Computed values

Q: What does DD-PBE0 give for an O vacancy in amorphous InGaZnO4 (cooled at 270 K/ps) (168-atom sample no. 3, Fermi level at the conduction band minimum, against ½O2) (remark: a learned potential made the glass; not checked against measurements)?
A: The formation energy E^f[X^q] of the lowest-energy site, q = +2 is 3.24 eV and the formation energy E^f[X^q] of the lowest-energy site, q = 0 is 2.04 eV.